Computed values

CuHf₂Bi₃ (space group P4̄m2, no. 115), neutral Hf self-interstitial (Hfᵢ), periodic cell with 24 atoms by r2SCAN+SOC -> electronic density of states near the Fermi level (within about 0.4 eV) 0.521 states/eV per atom
Zr₃S₂Se₄ (space group P3m1, no. 156) by HSE06+D3(BJ) -> E_f -1.65 eV/atom
TiNbAl6 (space group C2/m), (010) surface, 9.5 Å film by WC -> electronic density of states near the Fermi level (within about 0.2 eV) 0.596 states/eV per atom
Y₄FeGa₁₂ (space group Im3̄m, no. 229), neutral Ga monovacancy (V(Ga)) (5-fold site), periodic cell with 34 atoms by DFT-r2SCAN (remark: doubtful) -> total magnetization of the cell 4.661 μB
(0001)-oriented Pt₇Au₂ surface (space group P3̄1m, no. 162), 6.9 Å thick layer by vdW-DF-C09 -> work function 5.97 eV
Ca4In2O (space group I41/amd), Sr substituting for Ca (13-fold site), 1 in 16 by optB88-vdW -> electronic density of states near the Fermi level (within about 0.4 eV) 0.334 states/eV per atom
CuGaSnSe4 (space group I-4), neutral Se vacancy, 35-atom cell by DFT (LDA) -> theoretical maximum bandgap in the neighbourhood of the Fermi energy 0.656 eV, theoretical HOMO-LUMO energy gap ΔE_HL 0.656 eV [lab value: undoped CuGaSnSe4 (tetragonal): band gap 1.42 eV]
(110)-oriented WPd₅Cu₄ surface (space group P4/mmm, no. 123), 3.9 Å thick layer by DFT-PBEsol -> electronic density of states near the Fermi level (within about 0.2 eV) 0.802 states/eV per atom
Ga₃PSb₂ (space group Pmm2, no. 25) by DFT-HSE06 -> theoretical maximum bandgap in the neighbourhood of the Fermi energy 0.633 eV, theoretical HOMO-LUMO energy gap ΔE_HL 0.633 eV
(100)-oriented WCo₂Ni surface (space group I4̄m2, no. 119), 7.1 Å thick layer by vdW-DF-cx -> electronic density of states near the Fermi level (within about 0.2 eV) 1.263 states/eV per atom, spin polarization near the Fermi level -30.41 %, largest atomic spin magnetic moment 1.607 μB
ZrAgAl (space group P31m), neutral Ag interstitial, 27-atom cell, from the pure elements by MACE-MPA-0 (machine-learned potential) -> formation energy E_f 1.77 eV
(101̄0)-oriented CaLa₂ZrO₆ surface (space group R3̄, no. 148), 5.2 Å thick layer by DFT-HSE06 -> nearest-neighbor distance averaged over all atoms 2.144 Å, distance between the top and bottom atomic planes of the slab 4.830 Å, shortest interatomic distance d_min 1.926 Å